Simulation summary

Compound; Space group; System; Functional; Remark; Result
amorphous Ga-Zn oxide (Ga:Zn = 1:5); -; "Zn atom (bonded to 4 O; 2.42 Å from the defect) at interstitial H (charge +1; as a hydroxyl; nearest metals Zn at 2.3 Å, Zn at 2.4 Å, Zn at 2.5 Å, Zn at 2.7 Å and Zn at 2.7 Å)"; DFT (r2SCAN); "not checked against measurements; a learned potential made the glass; includes a lasting rearrangement of the glass; without the cell's charged background, about 0.2 eV higher per unit of positive charge; with the core hole its sign may differ"; "initial-state Zn 1s binding energy relative to the average for zinc in the defect-free film 0.04 eV; defect-induced initial-state shift in the Zn 1s binding energy of the same atom 0.03 eV"
IrAl; Pm-3m, cubic; free-standing (110) nanofilm (thickness 2.96 nm), [1-10] transport, 14 ML slab, 300 K; PBEsol + non-self-consistent spin-orbit coupling on rescaled r²SCAN geometries; not checked against measurements; "ballistic-limit G/W (chemical potential shift Δμ = -0.2 eV) 9.94 G₀/nm; ballistic-limit G/W (chemical potential shift Δμ = -0.1 eV) 9.81 G₀/nm; ballistic-limit G/W (chemical potential shift Δμ = +0.1 eV) 9.86 G₀/nm; ballistic-limit G/W (chemical potential shift Δμ = +0.2 eV) 11.0 G₀/nm"